non-crystalline In–Ga–Zn oxide with [In]:[Ga]:[Zn] = 3:1:2, Zn atom (bonded to 4 O; 3.79 Å from the defect) at an O vacancy holding one H (charge +1; as H on metal; the missing O was bonded to 2 In and 1 Ga; nearest metals In at 2.0 Å, In at 2.4 Å, Ga at 2.4 Å, Ga at 3.2 Å and Zn at 3.5 Å) by r2SCAN (remark: not checked against measurements; a learned potential made the glass; without the cell's charged background, about 0.2 eV higher per unit of positive charge; with the core hole its sign may differ) => initial-state chemical shift of the Zn 1s binding energy from its mean in the defect-free film 0.11 eV, initial-state zinc 1s core-electron binding energy minus that of the same atom without the defect 0.01 eV